First-principles data

[r²SCAN] interstitial H at the coincidence interface of Si-terminated CoSi2(111) with bcc Ta(110), most stable interstitial site, one solute atom per 1.22 nm², matched at 5:8 surface cells, rotated by 24.7°, Ta strained by 0.5% and -1.5% (remark: not checked against measurements; an idealized interface, with no sites tried inside the Ta): segregation energy referenced to an interstitial site in bulk CoSi2 (negative values favor segregation) = -1.28 eV
[ωB97M-V/C-PCM//B3LYP-D4] SiH2(OH)-GeH3 + H2O2 reaction in water (Si–Ge bond oxidation, cluster model of SiGe), 3 further explicit waters, etchant at 1 mol/L, multistep oxidation (remark: this method missed its lab check; the change with temperature is unreliable; ωB97M-V's barriers for Ge and SiGe are far above those from measured etch rates): log10 of the per-bond transition state theory rate in s⁻¹ at 80 °C in 1 M etchant = -1.8
[r2SCAN+rVV10] zinc- and tantalum-codoped wurtzite AlN, with 16.7% and 8.33% of cation sites occupied, respectively, stress-free, one quasi-random Al36Zn8Ta4N48 cell, single domain (remark: not checked against measurements): piezoelectric constant e33 = 1.55 C m⁻², piezoelectric constant e31 = -0.51 C m⁻², piezoelectric constant e15 = -0.27 C m⁻², effective piezoelectric stress coefficient e31,f of a clamped film = -1.05 C m⁻²
[PBEsol + non-self-consistent spin-orbit coupling on rescaled r2SCAN geometries] PtAl (space group P2_13), suspended (100)-oriented film, 0.73 nm in thickness,, 6 atomic layers, both faces Al/Pt-terminated and cut 0.92 Å above the next Al/Pt layer: density of states at the Fermi level = 0.340 states/(eV atom)
[RPBE] ruthenium (Ru) (space group P6_3/mmc), in uniaxial strain normal to (10-10), lateral lattice held (remark: past the first instability in r2SCAN): true stress at 15% elongation = 41.8 GPa, true stress at 18% elongation = 43.3 GPa, true stress at 21% elongation = 43.2 GPa, true stress at 24% elongation = 42.0 GPa
[RPBE ΔSCF on r2SCAN+rVV10 geometries] bare (110)-oriented molybdenum surface, surface Mo atom (bonded to H and 10 Mo, and to F of the adsorbate; level with the adsorbate-free surface's top heavy atom) beside reacted HF (split into F (on Mo) and H (on Mo)), coverage 0.89 per nm² (remark: its lab check passed, but had no case like this; other products may be lower): BE(Mo 3d5/2) relative to the Fermi edge with single-line experimental calibration = 227.91 eV, molybdenum 3d5/2 core-electron binding energy shift (ΔCEBE) from the same level in the substrate = 0.01 eV
[HSE06 + transition-state theory with a kT/h prefactor] Si_2O≡Si dangling bond near the interface in Si(001)/SiO2/HfO2, 0.6 Å into the Si from interface 1, the upper (001) face of Si against SiO2, total charge 0, reaction: Si-H + NH3 → Si-NH2 + H2 (remark: one path at one site in one model; not checked against measurements): log10 of the ZPE-corrected forward rate constant in s⁻¹ at 125 °C = -4.1, log10 of the ZPE-corrected forward rate constant in s⁻¹ at 400 °C = 3.1, zero-point-corrected log10 of the reverse reaction rate in s⁻¹ at 125 °C = -6.1, zero-point-corrected log10 of the reverse reaction rate in s⁻¹ at 400 °C = 1.9
[ωB97M-V//ωB97X-D3(BJ)] gaseous SnOBr2, name: dibromooxotin: E(cation//cation) − E(cation//neutral) = -0.45 eV, anion relaxation energy (E_relaxed − E_neutral geometry) = -1.29 eV
[HSE06 on r2SCAN geometries] a-InGaZnO4 obtained at a quenching rate of 270 K ps⁻¹, O atom (bonded to 1 In, 2 Ga and 1 Zn; 3.44 Å from the defect) at an O vacancy (charge +2; the missing O was bonded to 2 In and 2 Zn; nearest metals Zn at 1.6 Å, Zn at 1.9 Å, In at 2.5 Å, In at 2.6 Å and Ga at 3.0 Å) (remark: such values missed their lab check; a learned potential made the glass; includes a lasting rearrangement of the glass): ¹⁷O quadrupole coupling constant (C_Q) = 2.74 MHz
[PBE0-D3(BJ)/SMD//B3LYP-D4] the aqueous cleavage of the Ge-H bond of GeH(GeH3)2-H (a cluster model of germanium) by HF2⁻ with NH4⁺, 3 further explicit waters, etchant at 1 mol/L, its parts already together, direct path with no adduct (remark: this method missed its lab check; the change with temperature is unreliable; ωB97M-V's barriers for Ge and SiGe are far above those from measured etch rates): lg(k/s⁻¹) per bond from Eyring theory at 80 °C and c(preassociated etchant) = 1 mol/L = -7.8
[LAK ΔSCF on r2SCAN geometries] sandwich of non-crystalline HfO2 between TiN(001) slabs (oxygen content raised by 5.2 atoms per nm²), N atom (bonded to 5 Ti at 2.10 to 2.20 Å and 1 Hf at 2.66 Å; in the electrode's outer plane) in a stack (remark: atoms' shifts narrowly missed their lab check; one small model of the interface; the stack has a lower, rebuilt form): N 1s XPS peak position in binding energy (EF = 0, calibrated to one measured peak) = 396.50 eV, relative N 1s binding energy (mean line inside the electrode set to zero) = -0.74 eV
[RPBE ΔSCF on r2SCAN+rVV10 geometries] bare (110)-oriented tungsten surface, surface W atom (bonded to 10 W, and to N of the adsorbate; 0.1 Å above the adsorbate-free surface's top heavy atom; one of 2 alike) beside intact adsorbed N2, coverage 0.88 per nm² (remark: its lab check passed, but had no case like this): BE(W 4f7/2) relative to the Fermi edge with single-line experimental calibration = 31.47 eV, tungsten 4f7/2 core-electron binding energy shift (ΔCEBE) from the same level in the substrate = 0.07 eV